With rVV10, we obtain for P substituting for Se (site 7 of 8) in HfZr2TiSe8 (P3m1) (1 in 32) a mean density of states in a window of roughly ±0.4 eV centred on E_F of 0.257 states/eV per atom.

With PBEsol+DMFT, we obtain for La2Ni4AuSb3 (P-4m2) a long-time d-shell moment in the paramagnet (maximum over sites) of 0.056 μB, an instantaneous d-shell moment (maximum over sites) of 0.967 μB and a quasiparticle mass enhancement factor m*/m_b of 1.240.

With HSE06, we obtain for neutral F at an interstitial site in RbGeSbBr6 (P312) (periodic cell with 27 atoms) (remark: doubtful) a net spin magnetisation per cell of 1 μB.

With PET-OMAD-S (machine-learned potential), we obtain for KLi2SbSe4 (I-42m) a G_Hill of 7.96 GPa, a Hill-averaged Young's modulus of 21.33 GPa, an elastic stiffness c11 of 43.67 GPa, an elastic stiffness c12 of 22.90 GPa, an elastic stiffness c13 of 15.46 GPa and an elastic stiffness c33 of 22.28 GPa.

With r2SCAN, we obtain for the (0001) facet of Li3As (P6_3/mmc) (thickness t = 11.7 Å) a surface energy γ of 0.5 J m⁻².

With rev-vdW-DF2, we obtain for AlB3N2P2 (Cm) a heat of formation of -0.4 eV per atom.

With PBEsol, we obtain for a neutral N vacancy (next to 5 In and 1 Sc) in Sc2In3GaN6 (Pm) (pure-element reservoirs, 24-atom supercell) an E_form of 1.6 eV.

Calculations on the (001) facet of Na3ScF6 (P2_1/c) (thickness t = 4.1 Å) with HSE06 yield a calculated bandgap energy of 7.7 eV.

With HSE06, we obtain for tetragonal double perovskite Sr2ZnWO6 a calculated largest energy gap near the Fermi level of 4.708 eV and a calculated E_gap (HOMO-LUMO) of 4.708 eV.

With optB88-vdW, we obtain for Ti2PS2 (R-3m) a mean density of states in a window of roughly ±0.4 eV centred on E_F of 0.475 states/eV per atom.

With HSE06, we obtain for O-site P (3-fold site) in YSeO3F (P2_1/c) (1-in-12 replacement) an energy of substitution of 4.9 eV.

Calculations on the (110) facet of TaCoAl2 (P4/mmm) (thickness t = 10.0 Å) with PBEsol yield a surface energy γ of 2.4 J m⁻².